DFT results

compound & symmetry & method & energy of formation [eV per atom] \\
\hline
RbBiCoCl$_{6}$ & C2, no. 5 & r2SCAN+U+rVV10 & -1.36 \\